{"compound": "Re4Os5B", "space_group": "P-6m2", "method": "r²SCAN", "G [GPa]": 239, "Young's modulus (Y) [GPa]": 599}